First-principles data

| Crystal | Symmetry | System | Functional | Substitution energy [eV] |
|---|---|---|---|---|
| Pb3Hf2SnO9 (lead hafnium tin oxide) | P3m1, trigonal | P at the O position (site 2 of 3), substituted fraction x = 1/18 | MACE-MPA-0+D3(BJ) (machine-learned potential) | 5.30 |